Calculated properties

formula & space group & method & bulk modulus B [GPa] \\
\hline
monoclinic B$_2$Cu$_2$SSe$_2$Te & C2, No. 5 & PET-MAD-S 1.6 (machine-learned potential) & 91 \\